Computed values

| Crystal | Space group | Case | Method | Remark | Result |
|---|---|---|---|---|---|
| C10H8BF2N2 | P-1 | - | rVV10 | - | lowest optical phonon frequency at Γ (imaginary shown as negative) 31.39 cm-1 |
| Ga2Hf2O7 | C2/m | - | v2-sregTM | - | conduction-band effective mass 0.42 m0 |
| Sn3CuPd2 | R-3c | - | rMS-RPBEl | doubtful: it includes the strain energy of another functional's geometry | enthalpy of formation -0.4 eV per atom |
| MgAlInGeO6 | R3 | - | hybrid DFT (HSE06) | - | ρ_calc 5.517 g/cc; average distance from each atom to its closest neighbor 1.914 Å; lattice parameter along the a axis 5.008 Å; lattice parameter c 13.92 Å; average distance from the Ge site to its 6 nearest neighbors 1.904 Å |
| FePt2Co6 | C2/m | - | hybrid DFT (HSE06) | - | electronic density of states near the Fermi level (within about 0.2 eV) 0.323 states/eV per atom; spin polarization around the Fermi energy -27.31 %; max. atomic spin moment m_s 3.272 Bohr magnetons |
| La8Y2Sb2SeS3 | C2/m | - | DFT (r2SCAN) | - | average distance from the Y site to its 6 nearest neighbors 3.466 Å |
| Y2Si2O7 | Fd-3m | -0.5% uniaxial strain along [110] | mTASK | - | calculated bandgap 6.9 eV |
| SOCl2 | P21/c | at 4 GPa | HSE06+D3 | - | calculated minimum direct energy gap 4.979 eV |